1. rubidium potassium zinc fluoride (Rb2KZnF6) in No. 87: r²SCAN magnetic moment 0.10 μB/atom
2. La2PdZn3 in Fmmm: r²SCAN mean Bader effective charge Q_B of La 1.42 e, mean Bader effective charge Q_B of Pd -1.21 e, mean Bader effective charge Q_B of Zn -0.54 e
3. Ni-Al compound NiAl in No. 12: r²SCAN imaginary part of the interband dielectric function at 0.5 eV 63, imaginary part of the interband dielectric function at 0.75 eV 44, imaginary part of the interband dielectric function at 1 eV 31, imaginary part of the interband dielectric function at 1.25 eV 21, imaginary part of the interband dielectric function at 1.5 eV 18, imaginary part of the interband dielectric function at 2 eV 13
4. Ba-Zn-Ga compound Ba2ZnGa2 in No. 71: r²SCAN magnetic moment 0.12 μB/atom